Relaxed structures from a DFT study of the reaction N-H* + SiH3Cl → N-SiH3* + HCl (first ligand exchange) on β-Si3N4(0001) with 6.0 NH2 and 6.0 NH per nm²

They can include metastable forms, forms that only their symmetry keeps from distorting, and reference structures, such as a clean host or a free molecule. Many lattices were held, and may come from another functional. Learned potentials proposed many of the starting structures, and made any amorphous part.

A slab (1 Cl, 48 H, 69 N and 46 Si atoms), relaxed in r2SCAN+rVV10 with the first 60 atoms held:
164
Lattice="13.1581 0 0 -6.5791 11.3953 0 0 0 25" pbc="T T F"
H 10.907 0.976 6
H 6.859 1.361 6
H 1.971 1.461 6
H 4.328 4.775 6
H 0.28 5.159 6
H 8.55 5.26 6
H -2.251 8.573 6
H 6.859 8.958 6
H 1.971 9.058 6
H 4.546 1.866 6.36
H -0.657 2.727 6.36
H 9.269 3.005 6.359
H -2.033 5.664 6.36
H 5.922 6.525 6.36
H 2.689 6.803 6.359
H 4.546 9.463 6.36
H -0.657 10.323 6.36
H -3.89 10.602 6.359
N 8.772 0 7.197
Si 10.487 0.212 7.197
Si 7.731 1.379 7.197
Si 1.52 2.207 7.197
N -0.203 2.392 7.197
N 4.609 2.426 7.197
N 8.752 2.779 7.197
N 2.193 3.798 7.197
Si 3.908 4.011 7.197
Si 1.152 5.177 7.197
Si 8.099 6.006 7.197
N -1.97 6.225 7.197
N 6.376 6.191 7.197
N 2.173 6.577 7.197
N -4.386 7.597 7.197
Si -2.672 7.809 7.197
Si 7.731 8.975 7.197
Si 1.52 9.804 7.197
N -0.203 9.989 7.197
N 4.609 10.023 7.197
N -4.406 10.375 7.197
N 4.386 0 8.649
N 10.985 1.02 8.649
N 1.97 1.372 8.649
N 6.783 1.406 8.649
Si 5.059 1.591 8.649
Si -1.152 2.42 8.649
Si 9.251 3.586 8.649
N -2.193 3.799 8.649
N 4.406 4.818 8.649
N 0.203 5.205 8.649
N 8.549 5.171 8.649
Si -1.52 5.389 8.649
Si 5.427 6.218 8.649
Si 2.672 7.384 8.649
N 4.386 7.597 8.649
N -2.173 8.617 8.649
N 1.97 8.969 8.649
N 6.782 9.003 8.649
Si 5.059 9.188 8.649
Si -1.152 10.017 8.649
Si -3.908 11.183 8.649
N 8.772 -0.001 10.132
Si 10.493 0.2 10.101
Si 7.738 1.39 10.101
Si 1.506 2.208 10.101
N -0.219 2.391 10.094
N 4.618 2.413 10.094
N 8.759 2.792 10.094
N 2.193 3.798 10.131
Si 3.914 3.999 10.101
Si 1.159 5.189 10.101
Si 8.085 6.006 10.101
N -1.962 6.212 10.094
N 6.36 6.19 10.094
N 2.181 6.591 10.094
N -4.386 7.597 10.133
Si -2.665 7.797 10.101
Si 7.739 8.987 10.101
Si 1.506 9.804 10.101
N -0.219 9.989 10.094
N 4.618 10.01 10.094
N -4.398 10.389 10.094
N 4.386 0 11.647
N 10.991 1.002 11.555
N 1.952 1.376 11.555
N 6.795 1.419 11.555
Si 5.075 1.587 11.555
Si -1.163 2.408 11.556
Si 9.246 3.601 11.555
N -2.193 3.798 11.646
N 4.412 4.8 11.555
N 0.214 5.219 11.554
N 8.531 5.174 11.555
Si -1.505 5.385 11.554
Si 5.416 6.206 11.555
Si 2.667 7.399 11.557
N 4.386 7.597 11.647
N -2.166 8.6 11.555
N 1.951 8.972 11.555
N 6.795 9.017 11.555
Si 5.076 9.184 11.555
Si -1.163 10.006 11.556
Si -3.912 11.199 11.556
N -0.157 2.421 12.937
N 4.562 2.451 12.937
N 8.754 2.725 12.937
N -2.022 6.249 12.936
N 6.422 6.219 12.937
N 2.177 6.521 12.939
N -0.158 10.018 12.938
N 4.562 10.049 12.936
N -4.404 10.322 12.937
Si 10.476 0.227 13.017
Si 7.724 1.363 13.017
Si 1.537 2.21 13.017
Si 3.898 4.024 13.018
Si 1.144 5.159 13.015
Si 8.115 6.008 13.017
Si -2.683 7.823 13.015
Si 7.723 8.961 13.018
Si 1.537 9.807 13.017
N 8.772 0 13.182
N 2.194 3.799 13.18
N -4.387 7.597 13.183
H 4.138 1.818 13.617
H 9.516 2.673 13.616
H -0.49 3.108 13.616
H -2.453 5.615 13.611
H 2.942 6.459 13.614
H 6.083 6.901 13.618
H 4.137 9.415 13.613
H -3.645 10.274 13.619
H -0.491 10.706 13.616
N 10.916 1.132 14.422
N 6.721 1.292 14.424
N 2.102 1.377 14.423
N 4.337 4.929 14.422
N 0.132 5.082 14.414
N 8.678 5.175 14.424
N -2.238 8.727 14.421
N 6.719 8.89 14.423
N 2.108 8.974 14.414
H 11.896 1.349 14.547
H 8.37 4.219 14.549
H -0.552 5.82 14.515
H 1.861 8.003 14.543
H -1.257 8.942 14.538
H 6.046 9.634 14.549
H 1.79 0.424 14.554
H 6.047 2.036 14.55
H 5.317 5.138 14.559
H 10.492 0.809 15.281
H 7.217 1.088 15.281
H 2.033 1.912 15.279
H 3.895 4.623 15.279
H 0.64 4.93 15.276
H 8.598 5.706 15.282
H -2.654 8.391 15.28
H 7.214 8.687 15.282
H 2.104 9.493 15.28
H -0.707 7.019 16.677
Cl 2.127 6.652 17.107
H 0.513 9.044 17.231
Si 0.353 7.604 17.522
H 0.048 7.403 18.954

A slab (1 Cl, 48 H, 69 N and 46 Si atoms), relaxed in r2SCAN+rVV10 with the first 60 atoms held:
164
Lattice="13.1581 0 0 -6.5791 11.3953 0 0 0 25" pbc="T T F"
H 10.907 0.976 6
H 6.859 1.361 6
H 1.971 1.461 6
H 4.328 4.775 6
H 0.28 5.159 6
H 8.55 5.26 6
H -2.251 8.573 6
H 6.859 8.958 6
H 1.971 9.058 6
H 4.546 1.866 6.36
H -0.657 2.727 6.36
H 9.268 3.005 6.359
H -2.033 5.664 6.36
H 5.922 6.525 6.36
H 2.69 6.803 6.359
H 4.546 9.463 6.36
H -0.657 10.323 6.36
H -3.89 10.602 6.359
N 8.772 0 7.197
Si 10.487 0.212 7.197
Si 7.731 1.378 7.197
Si 1.52 2.207 7.197
N -0.203 2.392 7.197
N 4.609 2.426 7.197
N 8.752 2.779 7.197
N 2.193 3.798 7.197
Si 3.908 4.011 7.197
Si 1.152 5.177 7.197
Si 8.099 6.006 7.197
N -1.97 6.225 7.197
N 6.376 6.19 7.197
N 2.173 6.577 7.197
N -4.386 7.597 7.197
Si -2.672 7.809 7.197
Si 7.731 8.975 7.197
Si 1.52 9.804 7.197
N -0.203 9.989 7.197
N 4.609 10.023 7.197
N -4.406 10.375 7.197
N 4.386 0 8.649
N 10.985 1.02 8.649
N 1.97 1.372 8.649
N 6.782 1.406 8.649
Si 5.059 1.591 8.649
Si -1.152 2.42 8.649
Si 9.251 3.586 8.649
N -2.193 3.798 8.649
N 4.406 4.818 8.649
N 0.203 5.205 8.649
N 8.549 5.171 8.649
Si -1.52 5.39 8.649
Si 5.427 6.218 8.649
Si 2.672 7.384 8.649
N 4.386 7.597 8.649
N -2.173 8.617 8.649
N 1.97 8.969 8.649
N 6.782 9.003 8.649
Si 5.059 9.188 8.649
Si -1.152 10.017 8.649
Si -3.908 11.183 8.649
N 8.773 0 10.132
Si 10.494 0.201 10.103
Si 7.739 1.39 10.101
Si 1.504 2.208 10.101
N -0.22 2.392 10.095
N 4.617 2.414 10.091
N 8.76 2.793 10.094
N 2.192 3.799 10.131
Si 3.913 3.998 10.102
Si 1.159 5.189 10.103
Si 8.085 6.007 10.102
N -1.962 6.211 10.095
N 6.36 6.19 10.095
N 2.181 6.592 10.097
N -4.387 7.598 10.133
Si -2.664 7.797 10.102
Si 7.738 8.987 10.101
Si 1.507 9.804 10.103
N -0.218 9.986 10.092
N 4.619 10.01 10.096
N -4.402 10.39 10.093
Si 5.077 1.583 11.548
Si -1.166 10.005 11.55
N 10.992 1.003 11.557
N 1.948 1.376 11.556
N 6.795 1.42 11.553
Si -1.162 2.409 11.557
Si 9.247 3.603 11.556
N -2.192 3.798 11.646
N 4.411 4.798 11.557
N 0.217 5.22 11.558
N 8.535 5.178 11.556
Si -1.503 5.385 11.556
Si 5.414 6.203 11.555
Si 2.666 7.401 11.559
N -2.168 8.598 11.556
N 1.951 8.975 11.561
N 6.794 9.016 11.561
Si 5.073 9.185 11.557
Si -3.911 11.202 11.551
N -2.194 11.394 11.633
N 4.386 7.597 11.652
N -0.157 2.424 12.939
N 4.557 2.438 12.926
N 8.752 2.728 12.937
N -2.018 6.249 12.938
N 6.429 6.216 12.928
N 2.175 6.526 12.942
N -0.167 10.028 12.931
N 4.563 10.052 12.939
N -4.39 10.321 12.932
Si 10.473 0.231 13.019
Si 7.721 1.366 13.018
Si 1.538 2.212 13.02
Si 3.901 4.01 13.018
Si 1.146 5.163 13.023
Si 8.122 6.007 13.022
Si -2.677 7.822 13.02
Si 7.737 8.962 13.011
Si 1.524 9.813 13.02
N 8.769 0.003 13.178
N 2.196 3.802 13.181
N -4.384 7.598 13.188
H 4.142 1.806 13.612
H 9.51 2.679 13.62
H -0.491 3.109 13.62
H -2.432 5.615 13.624
H 2.917 6.499 13.641
H 4.144 9.425 13.625
H -3.626 10.269 13.608
H -0.506 10.708 13.612
H 6.051 6.822 13.651
N 10.914 1.131 14.425
N 6.719 1.296 14.422
N 2.104 1.38 14.422
N 4.385 4.86 14.437
N 0.147 5.094 14.431
N 8.672 5.178 14.432
N -2.236 8.724 14.427
N 2.046 8.993 14.446
H 4.391 7.616 14.521
N 6.763 8.997 14.466
H 6.17 9.823 14.495
H 1.805 0.423 14.554
H 11.891 1.358 14.552
H 6.044 2.036 14.557
H 8.371 4.222 14.564
H 5.378 4.965 14.595
H -0.52 5.845 14.553
H 1.726 8.045 14.591
H -1.255 8.937 14.55
H 10.49 0.811 15.285
H 7.208 1.078 15.281
H 2.049 1.911 15.282
H 3.902 4.595 15.286
H 0.662 4.926 15.287
H 8.606 5.713 15.288
H -2.647 8.379 15.286
H 7.374 8.999 15.279
H 1.954 9.536 15.296
Si 4.745 7.722 15.931
H 5.926 6.922 16.32
H 4.821 9.108 16.439
Cl 3.149 6.878 16.999

A slab (1 Cl, 48 H, 69 N and 46 Si atoms), relaxed in r2SCAN+rVV10 with the first 60 atoms held:
164
Lattice="13.1581 0 0 -6.5791 11.3953 0 0 0 25" pbc="T T F"
H 10.907 0.976 6
H 6.859 1.361 6
H 1.971 1.461 6
H 4.328 4.775 6
H 0.28 5.159 6
H 8.55 5.26 6
H -2.251 8.573 6
H 6.859 8.958 6
H 1.971 9.058 6
H 4.546 1.866 6.36
H -0.657 2.727 6.36
H 9.269 3.005 6.359
H -2.033 5.664 6.36
H 5.922 6.525 6.36
H 2.689 6.803 6.359
H 4.546 9.463 6.36
H -0.657 10.323 6.36
H -3.89 10.602 6.359
N 8.772 0 7.197
Si 10.487 0.212 7.197
Si 7.731 1.379 7.197
Si 1.52 2.207 7.197
N -0.203 2.392 7.197
N 4.609 2.426 7.197
N 8.752 2.779 7.197
N 2.193 3.798 7.197
Si 3.908 4.011 7.197
Si 1.152 5.177 7.197
Si 8.099 6.006 7.197
N -1.97 6.225 7.197
N 6.376 6.191 7.197
N 2.173 6.577 7.197
N -4.386 7.597 7.197
Si -2.672 7.809 7.197
Si 7.731 8.975 7.197
Si 1.52 9.804 7.197
N -0.203 9.989 7.197
N 4.609 10.023 7.197
N -4.406 10.375 7.197
N 4.386 0 8.649
N 10.985 1.02 8.649
N 1.97 1.372 8.649
N 6.783 1.406 8.649
Si 5.059 1.591 8.649
Si -1.152 2.42 8.649
Si 9.251 3.586 8.649
N -2.193 3.799 8.649
N 4.406 4.818 8.649
N 0.203 5.205 8.649
N 8.549 5.171 8.649
Si -1.52 5.389 8.649
Si 5.427 6.218 8.649
Si 2.672 7.384 8.649
N 4.386 7.597 8.649
N -2.173 8.617 8.649
N 1.97 8.969 8.649
N 6.782 9.003 8.649
Si 5.059 9.188 8.649
Si -1.152 10.017 8.649
Si -3.908 11.183 8.649
N 8.772 0.001 10.131
Si 10.493 0.201 10.103
Si 7.737 1.39 10.102
Si 1.505 2.207 10.103
N -0.221 2.39 10.096
N 4.617 2.412 10.094
N 8.759 2.793 10.095
N 2.193 3.797 10.13
Si 3.914 3.997 10.101
Si 1.16 5.188 10.101
Si 8.086 6.006 10.101
N -1.962 6.211 10.095
N 6.362 6.187 10.093
N 2.181 6.59 10.09
N -4.386 7.596 10.134
Si -2.665 7.798 10.102
Si 7.739 8.988 10.102
Si 1.505 9.806 10.101
N -0.22 9.989 10.094
N 4.62 10.012 10.092
N -4.398 10.39 10.094
Si 5.412 6.206 11.549
Si 2.671 7.404 11.547
Si 5.077 9.182 11.55
N 4.385 0.001 11.646
N 10.99 0.999 11.561
N 1.949 1.376 11.558
N 6.793 1.42 11.556
Si 5.073 1.588 11.556
Si -1.163 2.405 11.559
Si 9.247 3.599 11.556
N 4.412 4.798 11.555
N 0.218 5.219 11.557
N 8.532 5.174 11.56
Si -1.5 5.385 11.554
N 4.388 7.597 11.632
N -2.171 8.601 11.556
N 1.951 8.973 11.552
N 6.797 9.018 11.556
Si -1.165 10.006 11.555
Si -3.913 11.2 11.557
N -2.193 3.798 11.65
N -0.16 2.42 12.942
N 4.557 2.451 12.938
N 8.751 2.723 12.937
N 6.416 6.233 12.93
N -2.018 6.257 12.928
N 2.189 6.526 12.925
N -0.16 10.015 12.937
N 4.556 10.035 12.93
N -4.401 10.321 12.938
Si 10.476 0.212 13.02
Si 7.722 1.358 13.019
Si 1.535 2.21 13.023
Si 3.894 4.025 13.019
Si 1.155 5.172 13.017
Si 8.108 6.017 13.01
Si -2.682 7.827 13.021
Si 7.723 8.963 13.021
Si 1.534 9.802 13.017
N 2.189 3.8 13.18
N -4.387 7.597 13.188
N 2.191 11.391 13.178
H 4.133 1.819 13.619
H 9.505 2.672 13.622
H -0.507 3.078 13.639
H 2.942 6.484 13.612
H 6.079 6.92 13.606
H 4.138 9.401 13.611
H -3.646 10.279 13.624
H -0.496 10.696 13.621
H -2.349 5.626 13.653
N 10.925 1.075 14.444
N 6.723 1.294 14.425
N 2.095 1.379 14.43
N 4.334 4.931 14.422
N 0.18 5.164 14.437
N -2.239 8.718 14.431
N 6.719 8.892 14.426
N 2.096 8.969 14.422
H 10.95 3.811 14.523
H 8.138 4.228 14.489
N 8.558 5.154 14.466
H 6.044 9.636 14.547
H 1.779 0.425 14.55
H 11.907 1.274 14.588
H 6.039 2.028 14.55
H 5.312 5.149 14.552
H -0.408 5.97 14.601
H 1.792 8.014 14.556
H -1.26 8.935 14.561
H 10.503 0.724 15.295
H 7.215 1.091 15.286
H 1.981 1.907 15.287
H 3.902 4.618 15.281
H 0.649 4.871 15.284
H 8.243 5.68 15.277
H -2.664 8.388 15.288
H 7.223 8.713 15.285
H 2.04 9.501 15.28
Si 10.657 4.041 15.933
H -2.416 5.46 16.34
H 9.421 3.394 16.42
Cl -0.97 3.088 17.006

A slab (47 H, 69 N and 46 Si atoms), relaxed in r2SCAN+rVV10 with the first 60 atoms held:
162
Lattice="13.1581 0 0 -6.5791 11.3953 0 0 0 25" pbc="T T F"
H 10.907 0.976 6
H 6.859 1.361 6
H 1.971 1.461 6
H 4.328 4.775 6
H 0.28 5.159 6
H 8.55 5.26 6
H -2.251 8.573 6
H 6.859 8.958 6
H 1.971 9.058 6
H 4.546 1.866 6.36
H -0.657 2.727 6.36
H 9.269 3.005 6.359
H -2.033 5.664 6.36
H 5.922 6.525 6.36
H 2.689 6.803 6.359
H 4.546 9.463 6.36
H -0.657 10.323 6.36
H -3.89 10.602 6.359
N 8.772 0 7.197
Si 10.487 0.212 7.197
Si 7.731 1.379 7.197
Si 1.52 2.207 7.197
N -0.203 2.392 7.197
N 4.609 2.426 7.197
N 8.752 2.779 7.197
N 2.193 3.798 7.197
Si 3.908 4.011 7.197
Si 1.152 5.177 7.197
Si 8.099 6.006 7.197
N -1.97 6.225 7.197
N 6.376 6.191 7.197
N 2.173 6.577 7.197
N -4.386 7.597 7.197
Si -2.672 7.809 7.197
Si 7.731 8.975 7.197
Si 1.52 9.804 7.197
N -0.203 9.989 7.197
N 4.609 10.023 7.197
N -4.406 10.375 7.197
N 4.386 0 8.649
N 10.985 1.02 8.649
N 1.97 1.372 8.649
N 6.783 1.406 8.649
Si 5.059 1.591 8.649
Si -1.152 2.42 8.649
Si 9.251 3.586 8.649
N -2.193 3.799 8.649
N 4.406 4.818 8.649
N 0.203 5.205 8.649
N 8.549 5.171 8.649
Si -1.52 5.389 8.649
Si 5.427 6.218 8.649
Si 2.672 7.384 8.649
N 4.386 7.597 8.649
N -2.173 8.617 8.649
N 1.97 8.969 8.649
N 6.782 9.003 8.649
Si 5.059 9.188 8.649
Si -1.152 10.017 8.649
Si -3.908 11.183 8.649
Si 10.493 0.201 10.102
Si 7.738 1.39 10.103
Si 1.505 2.208 10.101
N -0.219 2.391 10.094
N 4.619 2.414 10.094
N 8.76 2.791 10.094
N 2.193 3.799 10.132
Si 3.914 3.998 10.101
Si 1.159 5.189 10.102
Si 8.086 6.006 10.102
N -1.962 6.212 10.094
N 6.361 6.19 10.094
N 2.182 6.59 10.094
N -4.386 7.597 10.132
Si -2.665 7.797 10.102
Si 7.739 8.987 10.101
Si 1.505 9.804 10.102
N -0.219 9.988 10.093
N 4.618 10.01 10.094
N -4.399 10.39 10.094
N 2.193 11.394 10.136
N 4.384 0.002 11.642
N 10.99 1.001 11.556
N 1.95 1.376 11.555
N 6.797 1.419 11.557
Si 5.078 1.587 11.556
Si -1.163 2.409 11.555
Si 9.245 3.6 11.556
N -2.194 3.798 11.645
N 4.412 4.802 11.555
N 0.215 5.222 11.556
N 8.531 5.174 11.556
Si -1.506 5.386 11.555
Si 5.419 6.206 11.555
Si 2.67 7.4 11.554
N 4.388 7.598 11.649
N -2.168 8.6 11.555
N 1.948 8.97 11.558
N 6.796 9.017 11.555
Si 5.078 9.185 11.553
Si -1.167 10.008 11.552
Si -3.913 11.2 11.555
N -0.156 2.427 12.934
N 4.563 2.451 12.937
N 8.754 2.722 12.936
N 6.424 6.22 12.936
N -2.019 6.251 12.936
N 2.19 6.515 12.939
N -0.161 10.028 12.93
N 4.562 10.054 12.933
N -4.403 10.323 12.937
Si 10.478 0.233 13.023
Si 7.721 1.364 13.026
Si 1.538 2.209 13.018
Si 3.899 4.022 13.016
Si 1.145 5.158 13.017
Si 8.119 6.007 13.019
Si -2.681 7.825 13.019
Si 7.725 8.961 13.019
Si 1.529 9.812 13.016
N 2.195 3.799 13.181
N -4.386 7.598 13.183
N 2.194 11.393 13.197
H 4.146 1.818 13.62
H 9.512 2.676 13.62
H -0.494 3.108 13.616
H -2.439 5.618 13.618
H 2.976 6.414 13.587
H 6.085 6.902 13.617
H 4.206 9.413 13.638
H -3.643 10.273 13.618
H -0.501 10.704 13.615
H 1.823 7.937 14.336
N 10.921 1.147 14.417
N 6.718 1.291 14.424
N 2.1 1.376 14.422
N 4.337 4.935 14.418
N 0.143 5.098 14.422
N 8.68 5.173 14.423
N -2.236 8.728 14.422
N 1.985 8.939 14.432
N 6.72 8.893 14.426
H 1.795 0.42 14.549
H 11.902 1.363 14.534
H 5.319 5.143 14.547
H -0.529 5.844 14.546
H 6.052 2.035 14.576
H 8.375 4.219 14.556
H -1.254 8.938 14.551
H 6.08 9.661 14.582
H 10.508 0.822 15.281
H 7.182 1.01 15.278
H 2.03 1.905 15.282
H 3.91 4.614 15.278
H 0.638 4.9 15.282
H 8.623 5.705 15.282
H -2.661 8.408 15.282
H 7.215 8.655 15.276
Si 2.349 9.529 15.991
H 3.754 10.017 16.118
H 1.486 10.67 16.406
H 2.171 8.433 16.977

A slab (47 H, 69 N and 46 Si atoms), relaxed in r2SCAN+rVV10 with the first 60 atoms held:
162
Lattice="13.1581 0 0 -6.5791 11.3953 0 0 0 25" pbc="T T F"
H 10.907 0.976 6
H 6.859 1.361 6
H 1.971 1.461 6
H 4.328 4.775 6
H 0.28 5.159 6
H 8.55 5.26 6
H -2.251 8.573 6
H 6.859 8.958 6
H 1.971 9.058 6
H 4.546 1.866 6.36
H -0.657 2.727 6.36
H 9.269 3.005 6.359
H -2.033 5.664 6.36
H 5.922 6.525 6.36
H 2.689 6.803 6.359
H 4.546 9.463 6.36
H -0.657 10.323 6.36
H -3.89 10.602 6.359
N 8.772 0 7.197
Si 10.487 0.212 7.197
Si 7.731 1.379 7.197
Si 1.52 2.207 7.197
N -0.203 2.392 7.197
N 4.609 2.426 7.197
N 8.752 2.779 7.197
N 2.193 3.798 7.197
Si 3.908 4.011 7.197
Si 1.152 5.177 7.197
Si 8.099 6.006 7.197
N -1.97 6.225 7.197
N 6.376 6.191 7.197
N 2.173 6.577 7.197
N -4.386 7.597 7.197
Si -2.672 7.809 7.197
Si 7.731 8.975 7.197
Si 1.52 9.804 7.197
N -0.203 9.989 7.197
N 4.609 10.023 7.197
N -4.406 10.375 7.197
N 4.386 0 8.649
N 10.985 1.02 8.649
N 1.97 1.372 8.649
N 6.783 1.406 8.649
Si 5.059 1.591 8.649
Si -1.152 2.42 8.649
Si 9.251 3.586 8.649
N -2.193 3.799 8.649
N 4.406 4.818 8.649
N 0.203 5.205 8.649
N 8.549 5.171 8.649
Si -1.52 5.389 8.649
Si 5.427 6.218 8.649
Si 2.672 7.384 8.649
N 4.386 7.597 8.649
N -2.173 8.617 8.649
N 1.97 8.969 8.649
N 6.782 9.003 8.649
Si 5.059 9.188 8.649
Si -1.152 10.017 8.649
Si -3.908 11.183 8.649
Si 10.493 0.201 10.102
Si 7.738 1.39 10.103
Si 1.505 2.208 10.102
N -0.22 2.391 10.094
N 4.619 2.414 10.095
N 8.76 2.792 10.094
N 2.193 3.799 10.133
Si 3.914 3.998 10.101
Si 1.159 5.189 10.102
Si 8.086 6.006 10.102
N -1.962 6.212 10.094
N 6.361 6.19 10.093
N 2.182 6.59 10.093
N -4.385 7.597 10.132
Si -2.664 7.797 10.102
Si 7.739 8.987 10.101
Si 1.504 9.803 10.101
N -0.219 9.988 10.093
N 4.617 10.01 10.094
N -4.399 10.39 10.094
N 2.193 11.394 10.136
N 4.384 0.002 11.643
N 10.99 1.002 11.556
N 1.95 1.377 11.555
N 6.797 1.418 11.558
Si 5.078 1.587 11.556
Si -1.164 2.409 11.556
Si 9.245 3.6 11.556
N -2.194 3.799 11.646
N 4.412 4.801 11.555
N 0.216 5.223 11.557
N 8.531 5.174 11.556
Si -1.506 5.386 11.556
Si 5.419 6.206 11.554
Si 2.672 7.4 11.552
N 4.389 7.598 11.646
N -2.168 8.6 11.555
N 1.948 8.969 11.556
N 6.796 9.018 11.555
Si 5.078 9.185 11.552
Si -1.166 10.008 11.553
Si -3.913 11.2 11.555
N -0.155 2.429 12.935
N 4.565 2.451 12.937
N 8.754 2.722 12.937
N 6.423 6.22 12.936
N -2.021 6.251 12.936
N 2.196 6.513 12.938
N -0.16 10.026 12.931
N 4.561 10.053 12.932
N -4.405 10.323 12.937
Si 10.477 0.233 13.023
Si 7.721 1.363 13.026
Si 1.538 2.21 13.019
Si 3.901 4.021 13.017
Si 1.146 5.159 13.017
Si 8.118 6.007 13.019
Si -2.682 7.826 13.019
Si 7.724 8.961 13.019
Si 1.53 9.81 13.015
N 2.196 3.799 13.181
N -4.387 7.598 13.183
N 2.194 11.392 13.198
H 4.151 1.818 13.623
H 9.511 2.676 13.621
H -0.494 3.108 13.618
H -2.442 5.618 13.618
H 2.986 6.405 13.579
H 6.083 6.901 13.617
H 4.2 9.412 13.635
H -3.645 10.275 13.618
H -0.502 10.701 13.617
H 1.839 7.925 14.305
N 10.925 1.146 14.416
N 6.72 1.287 14.427
N 2.101 1.377 14.423
N 4.336 4.936 14.418
N 0.145 5.109 14.423
N 8.68 5.174 14.423
N -2.242 8.729 14.423
N 1.993 8.926 14.421
N 6.717 8.896 14.425
H 11.906 1.363 14.526
H 5.317 5.145 14.55
H -0.529 5.855 14.532
H 1.794 0.422 14.554
H 6.058 2.032 14.589
H 8.374 4.22 14.558
H -1.264 8.942 14.562
H 6.079 9.667 14.574
H 10.523 0.81 15.282
H 7.185 0.994 15.276
H 2.035 1.909 15.281
H 3.906 4.619 15.277
H 0.646 4.939 15.286
H 8.627 5.707 15.281
H -2.679 8.416 15.28
H 7.212 8.665 15.277
Si 2.351 9.486 15.991
H 3.723 10.063 16.102
H 1.425 10.551 16.473
H 2.277 8.342 16.936

A slab (47 H, 69 N and 46 Si atoms), relaxed in r2SCAN+rVV10 with the first 60 atoms held:
162
Lattice="13.1581 0 0 -6.5791 11.3953 0 0 0 25" pbc="T T F"
H 10.907 0.976 6
H 6.859 1.361 6
H 1.971 1.461 6
H 4.328 4.775 6
H 0.28 5.159 6
H 8.55 5.26 6
H -2.251 8.573 6
H 6.859 8.958 6
H 1.971 9.058 6
H 4.546 1.866 6.36
H -0.657 2.727 6.36
H 9.269 3.005 6.359
H -2.033 5.664 6.36
H 5.922 6.525 6.36
H 2.689 6.803 6.359
H 4.546 9.463 6.36
H -0.657 10.323 6.36
H -3.89 10.602 6.359
N 8.772 0 7.197
Si 10.487 0.212 7.197
Si 7.731 1.379 7.197
Si 1.52 2.207 7.197
N -0.203 2.392 7.197
N 4.609 2.426 7.197
N 8.752 2.779 7.197
N 2.193 3.798 7.197
Si 3.908 4.011 7.197
Si 1.152 5.177 7.197
Si 8.099 6.006 7.197
N -1.97 6.225 7.197
N 6.376 6.191 7.197
N 2.173 6.577 7.197
N -4.386 7.597 7.197
Si -2.672 7.809 7.197
Si 7.731 8.975 7.197
Si 1.52 9.804 7.197
N -0.203 9.989 7.197
N 4.609 10.023 7.197
N -4.406 10.375 7.197
N 4.386 0 8.649
N 10.985 1.02 8.649
N 1.97 1.372 8.649
N 6.783 1.406 8.649
Si 5.059 1.591 8.649
Si -1.152 2.42 8.649
Si 9.251 3.586 8.649
N -2.193 3.799 8.649
N 4.406 4.818 8.649
N 0.203 5.205 8.649
N 8.549 5.171 8.649
Si -1.52 5.389 8.649
Si 5.427 6.218 8.649
Si 2.672 7.384 8.649
N 4.386 7.597 8.649
N -2.173 8.617 8.649
N 1.97 8.969 8.649
N 6.782 9.003 8.649
Si 5.059 9.188 8.649
Si -1.152 10.017 8.649
Si -3.908 11.183 8.649
Si 10.493 0.2 10.102
Si 7.738 1.39 10.103
Si 1.506 2.208 10.101
N -0.219 2.391 10.093
N 4.619 2.414 10.095
N 8.76 2.791 10.094
N 2.193 3.799 10.131
Si 3.914 3.999 10.102
Si 1.159 5.189 10.101
Si 8.086 6.006 10.102
N -1.962 6.212 10.094
N 6.361 6.191 10.094
N 2.182 6.591 10.094
N -4.385 7.597 10.131
Si -2.665 7.797 10.102
Si 7.739 8.987 10.101
Si 1.505 9.803 10.102
N -0.219 9.988 10.093
N 4.617 10.01 10.094
N -4.399 10.39 10.094
N 2.193 11.393 10.135
N 4.385 0.002 11.643
N 10.99 1.001 11.555
N 1.951 1.377 11.555
N 6.798 1.417 11.558
Si 5.078 1.587 11.556
Si -1.164 2.409 11.555
Si 9.245 3.601 11.556
N -2.194 3.798 11.645
N 4.411 4.802 11.555
N 0.215 5.222 11.555
N 8.53 5.174 11.556
Si -1.506 5.386 11.555
Si 5.418 6.206 11.555
Si 2.671 7.399 11.553
N 4.388 7.598 11.648
N -2.169 8.601 11.555
N 1.948 8.97 11.558
N 6.797 9.017 11.556
Si 5.078 9.185 11.553
Si -1.166 10.008 11.553
Si -3.912 11.2 11.555
N -0.155 2.426 12.933
N 4.567 2.453 12.938
N 8.755 2.721 12.936
N 6.422 6.22 12.938
N -2.019 6.251 12.935
N 2.19 6.513 12.939
N -0.16 10.026 12.93
N 4.564 10.054 12.933
N -4.405 10.324 12.937
Si 10.479 0.233 13.023
Si 7.722 1.363 13.027
Si 1.538 2.209 13.019
Si 3.9 4.022 13.017
Si 1.145 5.157 13.016
Si 8.117 6.007 13.02
Si -2.681 7.825 13.02
Si 7.725 8.962 13.02
Si 1.53 9.811 13.017
N 2.195 3.798 13.18
N -4.386 7.598 13.183
N 2.196 11.392 13.198
H 4.156 1.819 13.624
H 9.512 2.677 13.62
H -0.495 3.105 13.616
H -2.438 5.618 13.618
H 2.977 6.41 13.585
H 6.084 6.903 13.618
H 4.208 9.414 13.638
H -3.647 10.281 13.62
H -0.502 10.699 13.618
H 1.825 7.932 14.327
N 10.924 1.147 14.416
N 6.721 1.292 14.428
N 2.096 1.378 14.426
N 4.332 4.936 14.421
N 0.143 5.098 14.421
N 8.678 5.175 14.424
N -2.238 8.726 14.426
N 1.988 8.934 14.429
N 6.725 8.897 14.43
H 11.905 1.359 14.536
H -0.528 5.844 14.548
H 1.785 0.425 14.561
H 6.06 2.04 14.583
H 8.372 4.221 14.562
H 5.311 5.152 14.554
H -1.257 8.929 14.565
H 6.086 9.665 14.59
H 10.507 0.824 15.28
H 7.188 1.011 15.28
H 2.031 1.914 15.282
H 3.903 4.617 15.28
H 0.635 4.893 15.281
H 8.632 5.709 15.281
H -2.673 8.407 15.282
H 7.223 8.66 15.278
Si 2.387 9.502 15.987
H 3.788 10.008 16.079
H 1.523 10.624 16.45
H 2.257 8.38 16.951
